## TaSbO3 (space group F-43m)
HSE06 results
computed Eg^dir: 1.34 eV